First-principles data

We ran r2SCAN on Mg3CdO4 in Cmmm and found that its highest polar LO phonon frequency is 660 cm⁻¹.